First-principles data

Task: estimate the r2SCAN result for heavily doped BAs (F-43m) with 1.56% substitution of As by O ([O] = 5.7×10²⁰ cm⁻³) (non-SOC calculation, ordered array of charge-neutral dopants, local symmetry C_2v, undoped lattice constants from r2SCAN) (remark: not checked against measurements; another form is close in energy, and other methods may prefer it; one dopant per cell can't show mixed charge states).
Answer: number of mobile carriers per dopant in the bands of the host 0.00

Q: What does PBEsol with a finer k-mesh on r2SCAN+rVV10 geometries give for a w-Al0.67Sc0.33N(0001) capacitor (W(110) electrodes, shorted, V = 0) (8 cation planes thick, ordered alloy with zigzag chains of the rarer cation, bcc W strained to fit the film, abrupt single-domain model, polarized from bottom to top, with one N moved from the film's outermost layer into the electrode at the top interface, one per 83 Å², neutral cell) (remark: not checked against measurements)?
A: The energy with that N displaced into the electrode, relative to leaving it in place is 1.85 eV.

Task: estimate the rev-vdW-DF2 result for the band of the bend of OH bonded to Ga and In (the lower in wavenumber of 2 such; one mode per cell) at the reacting site before the step O-AlCl2* + H2O → O-AlCl(OH)* + HCl (earlier: AlCl3 monomer binds at O-H and loses Cl as HCl) on amorphous InGaZnO4 with 6.9 OH per nm² (1.2 nm² cell) (remark: such values missed their lab check in r2SCAN+rVV10; one small patch, and a learned potential made the glass).
Answer: harmonic wavenumber 831 cm-1

Q: What does PBEsol on r2SCAN geometries give for Pt substituting for Hf at the I2 intrinsic stacking fault on (0001) in hexagonal Hf (hafnium) (space group P63/mmc) (remark: not checked against measurements; a lower structure may be missing)?
A: The segregation energy at the site closest to the fault plane (negative = bound) is -0.188 eV and the ΔE_seg (most favorable site near the fault, negative = segregation favored) is -0.264 eV.